Computed values

r²SCAN predicts that RhTlF3 (space group No. 221) has a density of 7.89 g/cm³, a cohesive energy of 3.66 eV/atom and a states at Fermi level of 0.14 per eV per atom.

r²SCAN gives Zr4CuP5 (space group P-3m1) a density of 5.44 g/cm³, an energy above competing phases of 70 meV/atom, a cohesive energy of 5.58 eV/atom and a states at Fermi level of 0.35 per eV per atom.

r²SCAN predicts that AuKTe (space group No. 72) has a density of 5.73 g/cm³, an energy above competing phases of 34 meV/atom and a cohesive energy of 2.92 eV/atom.

r²SCAN predicts that LiSiBO4 (space group I-4) has a density of 2.78 g/cm³, an energy above competing phases of 65 meV/atom and a cohesive energy of 6.11 eV/atom.

r²SCAN predicts that Ni3MgO4 (space group No. 221) has a density of 6.06 g/cm³, an energy above competing phases of -11 meV/atom and a cohesive energy of 5.01 eV/atom.

r²SCAN gives NbTh2O5 (space group No. 87) a density of 9.13 g/cm³, an energy above competing phases of 145 meV/atom and a cohesive energy of 7.62 eV/atom.

Experiment gives UCr2O6 (phase not stated) a density of 7.31 g/cm³ (calculated from X-ray cell, powder X-ray diffraction). r2SCAN+rVV10 gives UCr2O6 (space group No. 162) a density of 7.34 g/cm³, an energy above competing phases of -35 meV/atom and a cohesive energy of 6.26 eV/atom.

PBEsol gives LaTlF6 (space group No. 5) a density of 7.35 g/cm³.

PBE predicts that TiZrPb2O6 (space group No. 99) has a density of 7.48 g/cm³, an energy above competing phases of 32 meV/atom and a cohesive energy of 5.98 eV/atom.

In experiments on SrMnF6 (R-3m), the density is 4.43 g/cm³ (BaGeF6 type, powder, X-ray density). r2SCAN+U gives SrMnF6 (space group R-3m) a density of 4.30 g/cm³ and an energy above competing phases of -149 meV/atom.

Measurements on TlF (Pbcm) find a cohesive energy of 582 kJ/mol (heats of formation). Measurements on TlF (α) find a density of 8.36 g/cm³. PBE predicts that TlF (space group No. 199) has a density of 9.15 g/cm³, an energy above competing phases of 125 meV/atom and a cohesive energy of 3.19 eV/atom.

r²SCAN predicts that Mo3V2SiB2 (space group No. 5) has a density of 7.65 g/cm³, an energy above competing phases of -11 meV/atom, a cohesive energy of 6.04 eV/atom and a states at Fermi level of 0.48 per eV per atom.

r2SCAN+U gives Cr3NaRb4F12 (space group No. 109) a density of 4.14 g/cm³ and an energy above competing phases of 22 meV/atom.

When Mo3K2O10 (C2/c) is measured, the density is 3.6 g/cm³ (single crystal, experimental density, direct density measurement). r²SCAN predicts that Mo3K2O10 (space group No. 15) has a density of 3.58 g/cm³ and a cohesive energy of 5.34 eV/atom.

PBE predicts that SnCoZrLi (space group No. 216) has a density of 7.32 g/cm³, an energy above competing phases of -56 meV/atom and a cohesive energy of 4.49 eV/atom.

r²SCAN predicts that Y2O2Se (space group No. 164) has a density of 5.54 g/cm³, an energy above competing phases of -87 meV/atom and a cohesive energy of 6.71 eV/atom.